Computed values

## baddeleyite-type hafnia, Ag interstitial ($\mathrm{Ag_{i}}$), total spin moment of 1 μB in the +2 charge state and 0 μB in the +1 charge state
DD-r2SCAN results
ΔQ (+2/+1): 8.45 amu^½ Å
maximum atomic displacement between charge states +2 and +1: 0.72 Å

## diamond cubic Si in Fd-3m, Sb on Si's site next to interstitial Cl, net spin 1 μB at charge +1 and 0 μB at charge 0, in a metastable form at charge 0
DD-r2SCAN results
remark: one charge is never the lowest (negative U); the pair isn't bound at some charges
ΔQ (+1/0): 6.76 amu^½ Å
maximum atomic displacement between charge states +1 and 0: 0.91 Å

## wurtzite gallium nitride in P6$_{3}$mc, no. 186, Cd-for-Ga substitution (CdGa), total spin moment of 1 μB in the 0 charge state and 0 μB in the -1 charge state
HSE results
ΔQ (0/-1): 1.29 amu^½ Å
maximum atomic displacement between charge states 0 and -1: 0.06 Å

## 4H-silicon carbide, P-for-Si substitution next to the H interstitial ($\mathrm{P_{Si}}$–$\mathrm{H_{i}}$), at a hexagonal (h) Si lattice site, total spin moment 1 μB in the +1 charge state and 0 μB in the 0 charge state, a metastable rather than ground state in the 0 charge state
HISS results
remark: one charge is never the lowest (negative U)
ΔQ (+1/0): 1.15 amu^½ Å
maximum atomic displacement between charge states +1 and 0: 0.18 Å

## alpha-Al2O3 in R-3c, P on O's site, net spin 0 μB at charge +3 and 1 μB at charge +2, in a metastable form at charge +3
HISS results
remark: it has rearranged away from the named sites; one charge is never the lowest (negative U)
ΔQ (+3/+2): 3.60 amu^½ Å
maximum atomic displacement between charge states +3 and +2: 0.48 Å

## β-silicon nitride in P6$_{3}$/m, no. 176, O-for-N substitution (ON), N site with Si coordination number 3 and average bond distance 1.74 Å, supercell moment 1 μB for charge -2, 0 μB for charge -3, metastable atomic arrangement for charge -3
HISS results
remark: it has rearranged away from the named sites; one charge is never the lowest (negative U)
ΔQ (-2/-3): 1.77 amu^½ Å
maximum atomic displacement between charge states -2 and -3: 0.18 Å

## monoclinic IGZO (InGaZnO$_{4}$) in P2/m, no. 10, Au-for-Ga substitution (AuGa), ordered cation arrangement, net magnetization 0 μB (q = 0), 1 μB (q = -1)
HISS results
ΔQ (0/-1): 4.63 amu^½ Å
maximum atomic displacement between charge states 0 and -1: 0.25 Å

## alpha-quartz silica in P3$_{2}$21, no. 154, N interstitial ($\mathrm{N_{i}}$), net spin moment: 1 μB for charge -2, 0 μB for charge -3, metastable defect configuration for charge -3
HISS results
remark: one charge is never the lowest (negative U); an unsure charge correction
ΔQ (-2/-3): 9.95 amu^½ Å
maximum atomic displacement between charge states -2 and -3: 0.68 Å

## monoclinic zirconium dioxide, Ru-for-Zr substitution (RuZr), net spin moment: 1 μB for charge -3, 0 μB for charge -4, metastable defect configuration for charge -4
r²SCAN results
remark: one charge is never the lowest (negative U); it has rearranged away from the named sites
ΔQ (-3/-4): 4.41 amu^½ Å
maximum atomic displacement between charge states -3 and -4: 0.44 Å

## germanium-I, O at a substitutional site (OGe), total spin moment of 1 μB in the -1 charge state and 0 μB in the -2 charge state
HISS results
remark: it has rearranged away from the named sites
ΔQ (-1/-2): 2.60 amu^½ Å
maximum atomic displacement between charge states -1 and -2: 0.14 Å

## zinc-blende GeSi, Fe interstitial ($\mathrm{Fe_{i}}$), alloy with ordered site occupancy, spin-only moment 3 μ_B at charge state +1, 2 μ_B at charge state 0
HISS results
ΔQ (+1/0): 1.53 amu^½ Å
maximum atomic displacement between charge states +1 and 0: 0.12 Å

## beta-Ga2O3 in C2/m, interstitial C, net spin 0 μB at charge 0 and 1 μB at charge -1, in a metastable form at charge 0
r²SCAN results
ΔQ (0/-1): 7.86 amu^½ Å
maximum atomic displacement between charge states 0 and -1: 1.33 Å